Computed values

Formula; Space group; System; Theory; Remark; Result
reaction HfCp2Cl* → HfCpCl* + (Cp)* on Hf/N-terminated HfN(100); -; -; rev-vdW-DF2; this method missed its lab check; forward barrier Ea,fwd, referenced to the adsorbed reactant 0.11 eV
wurtzite GaN; P63mc; Mn on Ga's site next to Sc on Ga's site, charge +1, spin 3/2, about Cs symmetry, nucleus: Ga with 4 N at 1.93 to 1.98 Å, 3.25 Å from the atom with the most spin, mean of 2 alike; HSE06; the isotropic part lacks core polarization; "⁶⁹Ga A-tensor eigenvalue of least magnitude 9.77 MHz; middle principal value of A(⁶⁹Ga) by magnitude 10.4 MHz; principal value of A(⁶⁹Ga) with the greatest magnitude 12.0 MHz"